{"compound": "a-Tb0.7La0.3O1.5/GaN gate stack", "method": "dielectric-dependent PBE0", "remark": "a learned potential made the glass; 4f levels left out", "calculated Eg of the dielectric [eV]": 5.349}